Computed values

1. cubic AgPdHf<sub>2</sub> [No. 225]: vdW-DF2 volume 20 Å³/atom
2. orthorhombic Hf<sub>2</sub>N<sub>2</sub>S [No. 71], uniaxial strain ∥ [010]: -3.6%: PET-OMat-S (machine-learned potential) volume 17 Å³/atom
3. FeCoAl2 [Fm-3m]: BEEF-vdW volume 12 Å³/atom
4. hexagonal AlW<sub>4</sub>MgC<sub>2</sub> [No. 187]: SOGGA volume 13 Å³/atom
5. trigonal HfZrS<sub>3</sub>Te [No. 156]: DFT-LDA volume 23 Å³/atom
6. cubic Cs<sub>2</sub>RbAs [No. 225]: HSE06 hybrid DFT volume 43 Å³/atom
7. Cl1 Lu1 O4 Sb2 [No. 123], +2.4% biaxial strain in the (100) plane: MACE-MPA-0 (machine-learned potential) volume 16 Å³/atom
8. triclinic Al<sub>2</sub>K<sub>2</sub>Se<sub>3</sub>S [No. 1]: DFT (PBEsol) volume 33 Å³/atom
9. cubic TlPtTiLi [No. 216]: r2SCAN meta-GGA volume 16 Å³/atom
10. BeZn2SeS2 [P3m1]: HSE06 hybrid DFT volume 19 Å³/atom
11. tetragonal AlAuTa [No. 129]: r²SCAN+SOC volume 17 Å³/atom
12. trigonal RhAgS<sub>2</sub> [No. 164]: DFT (PBEsol) volume 17 Å³/atom